First-principles data

| Formula | Space group | System | Functional | Remark | Maximum atom-resolved spin moment [μB] |
|---|---|---|---|---|---|
| double perovskite La₂FeCoO₆ | R3̄ | (112̄0) surface plane, film thickness 8.2 Å | AM05 | - | 3.462 |
| NiB2SiO6 | R-3 | - | vdW-DF-C09 | - | 1.597 |
| Zn₃V₂O₈ (trizinc divanadate) | Cmce | lead replacing vanadium, 1 out of 4 | r2SCAN | - | 0.178 |
| ScZnCrO₄ | Imma | - | LDA | - | 2.873 |
| Na₂FeGeS₄ | I4̄ | - | r2SCAN | - | 3.404 |
| Ruddlesden-Popper distrontium titanate | - | manganese replacing titanium, 1 out of 5 | DD-RSH-CAM | doubtful: differences from other cells or methods may come from unequal k-meshes, smearings or other settings | 2.994 |
| MnNiF₆ | R3̄ | - | r2SCAN | - | 2.652 |
| Y₂CoZn | P4/mmm | (110) surface plane, film thickness 4.8 Å | BLYP | - | 0.000 |
| YHBrI | - | neutral Y vacancy in a sheet, 36-atom cell | PBEsol | doubtful: differences from other cells or methods may come from unequal k-meshes, smearings or other settings | 0.379 |
| Rb₂IrF₆ | Fm3̄m | - | optB88-vdW | doubtful: the smearing may have much effect on the result | 0.619 |
| K₂NiCl₄ | I4/mmm | (001) surface plane, film thickness 15.0 Å | HSE06 | - | 1.743 |
| ZnMoF₆ | - | 2D sheet | r2SCAN | - | 1.262 |